r2SCAN+rVV10 predicts that the reaction AlCl3 → AlCl* + Cl* + Cl* (in which further bonds part too) on clean Mo(110) surface (supercell area of 1.12 nm²) (remark: the saddle may be that of another motion) has a d$_{TS}$(Al–Cl) of the bond cleaved in the reaction of 2.21 Å and a minimum possible magnitude of the transition state's imaginary frequency of 59 1/cm.